wurtzite GaN with 12.5% Zn and 4.17% W on the cation sublattice, zero pressure, one Ga40Zn6W2N48 SQS / DFT (LDA) (remark: not checked against measurements) / √(C_33^D/ρ): 7.44 km s⁻¹
wurtzite GaN with Zn on 25% of the cation sites and Zr on 25% of the cation sites, stress-free, one quasi-random Ga24Zn12Zr12N48 cell / DFT-PBEsol (remark: not checked against measurements) / √(C_33^D/ρ): 6.17 km s⁻¹
wz-AlN with a cation-site Gd concentration of 16.7%, zero pressure, one Al40Gd8N48 SQS / r2SCAN+rVV10 / √(C_33^D/ρ): 8.50 km s⁻¹
wurtzite-structure Al0.75Sc0.25N with 6.25% anion-site occupancy by oxygen and 2.08% charge-compensating metal-site vacancies, (0001) film, equibiaxial strain +2%, one SQS realization, cell contents Al35Sc12N45O3 / DFT (LDA) (remark: not checked against measurements) / √(C_33^D/ρ): 8.66 km s⁻¹
wurtzite GaN with 4.17% Mg and 4.17% Ti on the cation sublattice, zero pressure, one Ga44Mg2Ti2N48 SQS / DFT (LDA) (remark: not checked against measurements) / √(C_33^D/ρ): 8.01 km s⁻¹
wurtzite AlN with B on 16.7% of the cation sites, (0001) film at 0% biaxial strain, one quasi-random Al40B8N48 cell / DFT (LDA) (remark: not checked against measurements) / √(C_33^D/ρ): 11.17 km s⁻¹
wurtzite AlN with Ca on 16.7% of the cation sites and Ti on 16.7% of the cation sites, (0001) film at +2% biaxial strain, one quasi-random Al32Ca8Ti8N48 cell / DFT-PBEsol (remark: not checked against measurements) / √(C_33^D/ρ): 8.19 km s⁻¹
wurtzite GaN with Zn on 2.08% of the cation sites and O on 2.08% of the anion sites, zero pressure, one Ga47ZnN47O SQS / DFT-PBEsol (remark: not checked against measurements) / √(C_33^D/ρ): 7.92 km s⁻¹
wurtzite GaN with La on 8.33% of the cation sites, (0001) film at +3% biaxial strain, one quasi-random Ga44La4N48 cell / DFT (r2SCAN) (remark: not checked against measurements) / √(C_33^D/ρ): 7.22 km s⁻¹
wz-GaN with a cation-site B concentration of 8.33%, (0001) film, equibiaxial strain +1%, one SQS realization, cell contents Ga44B4N48 / DFT (LDA) (remark: not checked against measurements) / √(C_33^D/ρ): 8.21 km s⁻¹
wurtzite AlN with Zn on 6.25% of the cation sites and W on 2.08% of the cation sites, stress-free, one quasi-random Al44Zn3WN48 cell / r2SCAN+rVV10 / √(C_33^D/ρ): 10.13 km s⁻¹
wurtzite AlN with Y on 8.33% of the cation sites, stress-free, one quasi-random Al44Y4N48 cell / DFT-PBEsol / √(C_33^D/ρ): 9.78 km s⁻¹
AlN (wurtzite), Ge content 18.8% of cation sites, compensating cation vacancies 6.25% of cation sites, zero pressure, one Al36Ge9N48 SQS / r2SCAN+rVV10 / √(C_33^D/ρ): 9.81 km s⁻¹
wurtzite AlN with 8.33% Ca and 8.33% Si on the cation sublattice, (0001) film, equibiaxial strain -2%, one SQS realization, cell contents Al40Ca4Si4N48 / r2SCAN+rVV10 (remark: not checked against measurements) / √(C_33^D/ρ): 10.89 km s⁻¹
wz-Al0.75Sc0.25N with a cation-site Y concentration of 12.5%, zero pressure, one Al30Sc12Y6N48 SQS / r2SCAN+rVV10 / √(C_33^D/ρ): 8.36 km s⁻¹
Zn0.67Mg0.33O (wurtzite), Al content 4.17% of cation sites, compensating cation vacancies 2.08% of cation sites, zero pressure, one Zn29Mg16Al2O48 SQS / DFT (LDA) (remark: not checked against measurements) / √(C_33^D/ρ): 6.78 km s⁻¹